Ga6In3AlP10 in P1 was studied in GFN1-xTB (tight binding), where its volume equals 23.2 Å³/atom. Within DFT-HSE06, Cu3AgCa2P4 in P-4m2 is found to have a density of states within about 0.4 eV of the Fermi level of 0.241 states/eV per atom. Substitutional Fe on the Al site (next to 8 Al, 1 Cu, 2 Ti and 1 W) in Al8CuWTi2 in Amm2 (1 in every 24 substituted) was studied in SevenNet-l3i5 (machine-learned potential), where its substitution energy equals 0.00 eV. The (101) facet of Al3Ni2Pd in P4/mmm (8.3 Å thin film) was studied in DFT-PBEsol, where its work function equals 4.54 eV. Within DFT-PBEsol, substitutional C on the B site (3-fold site) in NiUB4 in I4/mmm (1 in every 32 substituted) is found to have a substitution energy of 0.86 eV. Within MS1, a neutral Zr vacancy defect (site 2 of 2) in TiZrMgO5 in Cm (48-atom supercell, referenced to the pure elements) (remark: doubtful: it includes the strain energy of another functional's geometry) is found to have a formation energy of 15.64 eV. Within EAM (force field), Fe5Pt2Pd2Ni in P4mm is found to have an elastic constant C44 of 92.23 GPa, a Poisson's ratio (Hill average) of 0.371, a longitudinal speed of sound in a polycrystal of 4.490 km/s, a transverse speed of sound in a polycrystal of 2.034 km/s and an elastic Debye temperature of 292.8 K. Within DFT-PBEsol, the (11-20) facet of Sn2Zn2CaBa in P-3m1 (9.3 Å thin film) is found to have a work function of 3.25 eV.